Computed values

- isolated Al⁰–W⁰ atom pair, lowest-lying state found, central collision (b = 0), energy in the centre-of-mass frame: scalar-relativistic MP2 (remark: not checked against measurements) r$_{min}$ at 300 eV 0.784 angstrom
- isolated Zr⁰–Tc⁰ atom pair, lowest-lying state found, central collision (b = 0), energy in the centre-of-mass frame: scalar-relativistic CCSD(T) (remark: not checked against measurements; less sure, as one determinant describes the pair poorly) r$_{min}$ at 1 eV 1.619 angstrom, r$_{min}$ at 3 eV 1.574 angstrom, r$_{min}$ at 10 eV 1.475 angstrom, r$_{min}$ at 3000 eV 0.4732 angstrom
- isolated C⁰–Cs⁰ atom pair, lowest-lying state found, central collision (b = 0), energy in the centre-of-mass frame: scalar-relativistic LDA (remark: not checked against measurements) r$_{min}$ at 1 eV 1.705 angstrom, r$_{min}$ at 3 eV 1.588 angstrom, r$_{min}$ at 10 eV 1.391 angstrom, r$_{min}$ at 30 eV 1.172 angstrom, r$_{min}$ at 100 eV 0.907 angstrom, r$_{min}$ at 300 eV 0.658 angstrom
- isolated As⁰–Pb⁰ atom pair, lowest-lying state found, central collision (b = 0), energy in the centre-of-mass frame: scalar-relativistic PBE0 (remark: not checked against measurements) r$_{min}$ at 300 eV 0.944 angstrom, r$_{min}$ at 1000 eV 0.700 angstrom, r$_{min}$ at 3000 eV 0.512 angstrom